Computed values

rev-vdW-DF2 gives SiBrCH3* on Si-terminated Mo5Si3(110) a shortest Si–Mo bond length between adsorbate and surface of 2.52 angstrom, a C–H bond distance in the adsorbate of 1.10 angstrom, a C–Si bond distance in the adsorbate of 1.89 angstrom and a Si–Br bond distance in the adsorbate of 2.31 angstrom.